Computed values

In experiments on ZnSe (F-43m), the shear modulus is 29.1 GPa, the Young's modulus is 67 GPa (polycrystal, standard CVD), the Poisson's ratio is 0.28 (zinc blende), the C11 is 81 GPa (cubic ZnS structure) and the C12 is 48.81 GPa (cubic, single crystal, 298 K). When zincblende ZnSe (F4̄3m) is calculated with vdW-DF3-opt2, the G_iso is 27.3 GPa, the orientation-averaged Young's modulus is 71.3 GPa, the isotropic Poisson ratio ν is 0.304, the elastic stiffness coefficient c11 is 82.9 GPa, the elastic stiffness coefficient c12 is 49.4 GPa and the elastic stiffness coefficient c13 is 49.4 GPa.